Calculated properties

r²SCAN predicts that an O atom (bonded to 1 In and 2 Ga; 2.62 Å from the defect) at interstitial H (charge -1; as H on metal; nearest metals Zn at 1.6 Å, In at 2.1 Å, Zn at 2.8 Å, In at 3.0 Å and Ga at 3.3 Å) in amorphous InGaZnO4 (remark: not checked against measurements; a learned potential made the glass; usually not the lowest form at this charge; without the cell's charged background, about 0.2 eV higher per unit of positive charge; with the core hole its sign may differ) has an initial-state chemical shift of the O 1s binding energy from its mean in the defect-free film of -0.03 eV and an initial-state O 1s core-level binding energy shift relative to the same atom in the defect-free structure of -0.04 eV.